DFT-PBEsol run on BeGeP2 (space group I-42d, No. 122), +1.5% uniaxial strain parallel to [001] finished: average volume per atom = 17.5 Å3/atom
DFT-PBE run on Cd2As3I (space group C2/c) finished: average electron effective mass = 0.25 m_e
SCAN run on MgAl2SnO6 (space group R32, No. 155), P = 12 GPa finished: calculated direct band gap = 2.373 eV
DFT (LDA) run on In2S3 (space group R-3m) finished: calculated E_gap = 0.23 eV; vs expt.: In2S3 (I41/amd): band gap 2.1 eV
DFT-PBE run on K2Fe12P7 (space group P-6, No. 174) finished: E_f = -0.31 eV atom⁻¹
DFT-PBE run on KY2CuS4 (space group Cmcm, No. 63), -0.5% isotropic strain within the (001) plane (remark: doubtful: the differences between the cells may be largely numerical noise or rounding) finished: orientationally averaged effective hole mass (harmonic average) = 0.648 m_e
DFT (LDA) run on MnFe3Co2Ni2 (space group Fmmm, No. 69), -1% isotropic strain within the (001) plane finished: net magnetic moment μ = 2.01 Bohr magnetons per atom
MACE-MPA-0 (machine-learned potential) run on PtPdNi2Ge4 (space group Pm), -1.2% biaxial strain in the (001) plane finished: average volume per atom = 15.0 Å3/atom